| crystal | system | theory | remark | result |
|---|---|---|---|---|
| amorphous SiO2 | one Xe atom, at one cell's lowest site, centred 3.23 Å from the nearest atom of the undisturbed glass, closest contact Xe to O 3.31 Å | r2SCAN+rVV10 | not checked against measurements; a learned potential made the glass | E(host + dissolved gas) − E(host) − E(free gas) -0.31 eV; zero-point energy (ZPE) contribution to the energy of solution 0.01 eV |
| a-InGaZnO4 obtained at a quenching rate of 3 K ps⁻¹ | O atom (bonded to 3 In and 1 Ga; 3.22 Å from the defect) at interstitial H (charge +1; as a hydroxyl; nearest metals Zn at 2.4 Å, Zn at 2.5 Å, In at 2.6 Å, In at 2.8 Å and Ga at 3.3 Å) | LAK on r2SCAN geometries | such values missed their lab check; a learned potential made the glass | ¹⁷O quadrupolar coupling constant C_Q 1.99 MHz |